Simulation summary

| Compound | System | Method | Remark | Result |
|---|---|---|---|---|
| native oxide of tungsten, modeled as amorphous WO3 with 4.1 OH per nm² | reaction MoO2(acac)2 → MoO2(acac)* + acac* (MoO2(acac)2 = bis(acetylacetonato)dioxomolybdenum), 10 Pa gas pressure, 1.46 nm² cell | transition-state theory on HSE06-D3(BJ)//r2SCAN+rVV10 | r2SCAN+rVV10 missed its lab check on sticking probabilities; a higher saddle may lie on the way; an approximate top, which may be no true saddle; one patch of a glass that a learned potential made; the product can fall back, so it assumes a further step that takes 1 s; with estimated vibrations | log10(net TOF / s⁻¹) at 150 °C, without competing reactions 1.7; log10(net TOF / s⁻¹) at 250 °C, without competing reactions -1.0; log10(net TOF / s⁻¹) at 350 °C, without competing reactions -3.7; log10(net TOF / s⁻¹) at 450 °C, without competing reactions -5.6 |
| clean Mo(110) surface | reaction Si(NCO)4 → Si(NCO)3* + NCO* at a full inhibitor layer of (dimethylamino)trimethylsilane (bound by SiMe3(NMe2) → SiC5H14N* + ½ H2; 2.0 per nm²), less one molecule per cell,, lateral cell area: 1.54 nm² | optB88-vdW//r2SCAN+rVV10 | not checked against measurements | reaction energy from the separated reactants to the adsorbed products -4.34 eV |
| clean TiN(100) surface | tris(cyclopentadienyl)lanthanum adsorbed on a full inhibitor layer of butanethiol (bound by BuSH → C4H9S* + ½ H2; 5.6 per nm²), less one molecule per cell,, lateral cell area: 1.78 nm² | transition-state theory on optB88-vdW//r2SCAN+rVV10 | not checked against measurements; the reference layer relaxed to a lower form; with estimated vibrations | activation energy of non-dissociative desorption at 250 °C (Arrhenius) 1.12 eV; log10[k_des,mol (s⁻¹)] at 150 °C 4.6; log10[k_des,mol (s⁻¹)] at 250 °C 7.2; log10[k_des,mol (s⁻¹)] at 350 °C 8.9 |
| clean Ru(0001) surface | bis(cyclopentadienyl)cobalt adsorbed on a full inhibitor layer of bis(dimethylamino)dimethylsilane (bound by SiMe2(NMe2)2 → SiC6H17N2* + ½ H2; 1.9 per nm²), less one molecule per cell,, lateral cell area: 1.57 nm² | r2SCAN+rVV10 | not checked against measurements | energy change on adsorption of the intact molecule (negative if bound) -1.44 eV |